First-principles data

formula & symmetry & case & functional & result \\
\hline
Sn2S2SeTe & P3m1 & ε_biaxial = -0.75%, strain plane (0001) in the ordered-cell basis & r2SCAN+rVV10 & electronic density of states near the Fermi level (within about 0.4 eV) 0.235 states/eV per atom \\
hcp Li & - & (0001) facet, film thickness 10.2 Å & rSCAN & electronic density of states near the Fermi level (within about 0.2 eV) 0.487 states/eV per atom \\
1T-HfSe2 & - & 2D sheet, 4 ML & PBE+D3(BJ) & mean NN distance 2.667 Å; out-of-plane distance between the outermost atoms 21.42 Å; average layer spacing d_avg 6.083 Å \\
RhNi2Al3 & C2/m & (001) surface, 18.7 Å film & PBEsol & mean NN distance 2.470 Å; slab thickness d between the centres of the outermost atoms 16.72 Å; shortest interatomic distance 2.386 Å \\